Simulation summary

Compound & Space group & System & Theory & Remark & Result \\
\hline
CaAg2Cu9 & C2/m & neutral silver vacancy, 36-atom simulation cell & r2SCAN meta-GGA & - & mean outward shift of the defect site's first shell of neighbours -0.004 Å; largest shift of a host atom 0.063 Å \\
Ge2Si3 & Imma & neutral Ge vacancy (next to 2 Ge and 2 Si), 50-atom cell, Ge-rich & r2SCAN-L & doubtful: it includes the strain energy of another functional's geometry & formation energy 3.19 eV \\
CaMoO4 & I4_1/amd & vanadium substituting for molybdenum, substituted fraction x = 1/6 & GGA-PBEsol & - & net spin moment of the cell 1 μB; largest spin moment on one atom 0.204 μB \\
Ti4Mo & I4/m & (100) surface, 3.6 Å film & HSE06 hybrid DFT & - & work function 3.57 eV \\
Cu3Si & P6_3/mmc & (0001) surface plane, 6.1-Å-thick slab & HSE06 hybrid DFT & doubtful & work function 4.91 eV \\
Ca2RhIn3 & P6_3/mmc & neutral native indium interstitial, 36-atom simulation cell & r2SCAN meta-GGA & - & density of states within about 0.4 eV of the Fermi level 0.408 states/eV per atom \\
TaW3S2Se6 & P-6m2 & P substituting for Se (site 1 of 3), 1 in 18 & rVV10 & - & substitution energy 1.18 eV \\
Ca2GeO4 & Fddd & gallium substituting for germanium, substituted fraction x = 1/6 & GGA-PBEsol & - & calculated widest gap near the Fermi level 3.514 eV; calculated gap between filled and empty levels 0.000 eV \\
La3AuAl3 & C2/m & - & HSE06 hybrid DFT & - & density of states within about 0.4 eV of the Fermi level 0.499 states/eV per atom \\
GeO & Pca21 & P substituting for O, 1 in 16 & LC-ωPBE & doubtful & calculated widest gap near the Fermi level 5.340 eV \\
Mg5Al9 & R-3m & zinc substituting for aluminum (site 1 of 3), substituted fraction x = 1/36 & r2SCAN+SOC & - & density of states within about 0.4 eV of the Fermi level 0.388 states/eV per atom \\
YZrB4 & P6/mmm & neutral B vacancy, 24-atom cell, from the pure elements & HSE06 hybrid DFT & doubtful: it includes the strain energy of another functional's geometry & formation energy 3.71 eV \\